cubic cesium lead fluoride, +1.5% uniaxial strain along [001] by DFT (r2SCAN) -> harmonic mean of the directional hole effective masses 0.367 m_e, elastic strain energy 1.313 meV per atom, σ_uniaxial (tensile > 0) 1.212 GPa
Pb2TiSnO6 (P4/mmm), at 10 GPa by DFT-PBEsol -> harmonic mean of the directional hole effective masses 0.438 m_e
rhombohedral double perovskite Ba2BiTaO6, -2% biaxial strain in the (0001) plane by DFT-PBEsol -> harmonic mean of the directional hole effective masses 0.403 m_e
CsLiNiF6 (F-43m) by DFT-PBEsol -> harmonic mean of the directional hole effective masses 3.500 m_e